DFT results

crystal & space group & theory & average volume per atom [A^3/atom] \\
\hline
lithium manganese sulfide (LiMn2S4) & Fd-3m & DFT (PBE) & 17 \\
NaSSbTe & Pmm2 & CHGNet 0.3.0 (machine-learned potential) & 28 \\